DFT results

α-cadmium diphosphide, substitutional selenium impurity at the phosphorus site, Wyckoff position 4a (0.01, 0.73, 0.15) / HSE06 (remark: further charges may be stable) / (+1/-1) CTL above the VBM 1.53 eV / (+1/-1) CTL below the CBM 0.59 eV
monoclinic ordered Sr0.25Ca0.75HfO3 [Pm], substitutional lithium impurity at the calcium site, 1b position, fractional coordinates 0.98, 0.5, 0.91 / r2SCAN with HSE06 band edges / (0/-1) CTL above the VBM 1.01 eV / (0/-1) CTL below the CBM 5.06 eV
tetragonal PTO, iron interstitial / HSE06 (remark: further charges may be stable) / (+3/+2) CTL above the VBM 1.36 eV / (+3/+2) CTL below the CBM 1.76 eV / (+2/+1) CTL above the VBM 2.64 eV / (+2/+1) CTL below the CBM 0.48 eV / (+1/0) CTL above the VBM 3.04 eV / (+1/0) CTL below the CBM 0.08 eV
monoclinic InGaZnO4 (IGZO) [P2/m], substitutional nitrogen impurity at the oxygen site, atomically ordered alloy / PBE0 (remark: N_O(+5) may not be converged; N_O(+4) may not be converged) / (+5/+4) CTL above the VBM 0.57 eV
tetragonal LaVO4 [I41/amd], interstitial La / r2SCAN with HSE06 band edges (remark: further charges may be stable) / (+3/+2) CTL above the VBM 3.02 eV / (+3/+2) CTL below the CBM 1.57 eV / (+2/+1) CTL above the VBM 4.07 eV / (+2/+1) CTL below the CBM 0.51 eV
4H-silicon carbide, pair made of a substitutional germanium impurity at the silicon site and the oxygen interstitial / HSE06 / (+1/0) CTL above the VBM 0.26 eV / (+1/0) CTL below the CBM 2.88 eV / (0/-2) CTL above the VBM 2.50 eV / (0/-2) CTL below the CBM 0.64 eV
β-beryllium oxide, beryllium self-interstitial / DD-RSH-CAM (remark: further charges may be stable) / (-2/-3) CTL above the VBM 9.50 eV / (-2/-3) CTL below the CBM 1.84 eV / (-3/-4) CTL above the VBM 9.76 eV / (-3/-4) CTL below the CBM 1.58 eV
monoclinic Y2(CN2)3 (yttrium carbodiimide) [C2/m], substitutional magnesium impurity at the yttrium site / DD-RSH-CAM (remark: further charges may be stable) / (0/-1) CTL above the VBM 1.31 eV / (0/-1) CTL below the CBM 3.23 eV
BaGa(BO3)F2 [P63/m], Ga vacancy / r2SCAN with HSE06 band edges / (0/-1) CTL above the VBM 2.10 eV / (0/-1) CTL below the CBM 5.11 eV / (-1/-2) CTL above the VBM 2.52 eV / (-1/-2) CTL below the CBM 4.69 eV / (-2/-3) CTL above the VBM 3.25 eV / (-2/-3) CTL below the CBM 3.97 eV
tetragonal Ag2BeSe4Si [I-4], hydrogen interstitial / HSE06 / (+1/-1) CTL above the VBM 1.38 eV / (+1/-1) CTL below the CBM 1.06 eV
monoclinic ordered Sc0.125Ga0.875N [Cm], gallium on the nitrogen site, Wyckoff position 2a (0.69, 0, 0.0) / HSE06 (remark: further charges may be stable) / (+4/+1) CTL above the VBM 1.55 eV / (+4/+1) CTL below the CBM 1.83 eV / (+1/0) CTL above the VBM 1.98 eV / (+1/0) CTL below the CBM 1.40 eV / (0/-1) CTL above the VBM 2.64 eV / (0/-1) CTL below the CBM 0.74 eV
gamma-silicon nitride [Fd-3m], substitutional boron impurity at the silicon site, Wyckoff position 8a (0.12, 0.12, 0.12) / HSE06 / (+1/0) CTL above the VBM 0.37 eV / (+1/0) CTL below the CBM 4.38 eV / (0/-1) CTL above the VBM 0.47 eV / (0/-1) CTL below the CBM 4.28 eV
orthorhombic Ga2InN3 [Cmc21], nitrogen on the gallium site / HSE06 / (+2/+1) CTL above the VBM 1.31 eV / (+2/+1) CTL below the CBM 0.85 eV / (+1/0) CTL above the VBM 1.98 eV / (+1/0) CTL below the CBM 0.18 eV
B-tantala, substitutional boron impurity at the oxygen site, crystallographic site 8f, atomic coordinates (0.11, 0.45, 0.97) / HSE06 / (+3/0) CTL above the VBM 4.13 eV / (+3/0) CTL below the CBM 0.58 eV
tetragonal Cu2Rb2S4Ti [P42/mcm], titanium on the copper site / DD-RSH-CAM / (+2/+1) CTL above the VBM 0.42 eV / (+2/+1) CTL below the CBM 3.17 eV / (+1/0) CTL above the VBM 1.75 eV / (+1/0) CTL below the CBM 1.84 eV / (0/-1) CTL above the VBM 3.58 eV / (0/-1) CTL below the CBM 0.01 eV
RhPSe [P213], As on Se's site / r2SCAN with HSE06 band edges / (0/-1) CTL above the VBM 0.01 eV / (0/-1) CTL below the CBM 1.84 eV
cubic Ca3NP [Pm-3m], nitrogen vacancy / HSE06 (remark: further charges may be stable; The perfect crystal gains by a distortion that a defect or a carrier set off in another calculation, so it is probably unstable at 0 K, and these numbers are for the undistorted form) / (+2/+1) CTL above the VBM 0.78 eV / (+2/+1) CTL below the CBM 0.84 eV / (+1/0) CTL above the VBM 1.63 eV / (+1/0) CTL below the CBM 0.00 eV
4H-germanium [P63/mmc], substitutional indium, 4f (1/3, 2/3, z) with z = 0.16 / HSE06 / (0/-1) CTL above the VBM 0.02 eV / (0/-1) CTL below the CBM 0.55 eV; vs lab value: Ge (Fd-3m): defect level above the valence band = 0.0112 eV (for In, acceptor, ionization energy)
monoclinic ordered ZnGeAs0.5P1.5 [C2], substitutional aluminum impurity at the germanium site / r2SCAN with HSE06 band edges / (0/-1) CTL above the VBM 0.02 eV / (0/-1) CTL below the CBM 1.77 eV
monoclinic Mg4Se6Sn [Cc], tin vacancy / HSE06 (remark: further charges may be stable) / (+2/0) CTL above the VBM 0.84 eV / (+2/0) CTL below the CBM 1.84 eV / (0/-2) CTL above the VBM 1.94 eV / (0/-2) CTL below the CBM 0.75 eV
β-Ga2O3 [C2/m], Be on Ga's site next to N on O's site / PBE0 (remark: Be_Ga–N_O(+1) is lower with its parts further apart) / (+1/-1) CTL above the VBM 2.47 eV
kesterite AgCuSe4SnZn, substitutional strontium impurity at the silver site / HSE06 / (+1/0) CTL above the VBM 0.79 eV / (+1/0) CTL below the CBM 0.00 eV
Hf3ZrS8 [R-3m], F on S's site, site 18h at 0.17 0.83 0.09 / r2SCAN+rVV10 with HSE06 band edges / (+1/0) CTL above the VBM 1.68 eV / (+1/0) CTL below the CBM 0.02 eV
monoclinic ordered In0.75Al0.25N [Cm], nitrogen vacancy, Wyckoff position 2a (0.43, 0, 0.1) / HSE06 (remark: further charges may be stable) / (+1/0) CTL above the VBM 1.40 eV / (+1/0) CTL below the CBM 0.01 eV